crystal  case  method  q_Bader(La) [e]  Σq_Bader over the ligands [e]  outward atomic displacement of La [Å]  d_min(La–surface) [Å]  Nb(La–surface), remaining
LaF3 (0001)  top La atom (originally bonded to 9 F) carrying 2 OCH3 (the surface has 2 F fewer), in-plane supercell area: 1.33 nm2  r2SCAN+rVV10  2.36  -1.46  0.01  2.42  7